Simulation summary

Rb₃BrI₂ (space group No. 123), (110) surface, 12.1 Å thick film by RPBE+D3 -> ionization energy 4.98 eV
Na₃PN₂O₆ (space group No. 44), (010) surface, 10.5 Å thick film by revPBE -> ionization energy 4.99 eV